{"compound": "Hg3STe2", "space_group": "I-4m2", "system": "(100) surface, 6.7 Å film", "method": "N12-SX", "calculated E_g^dir [eV]": 1.078}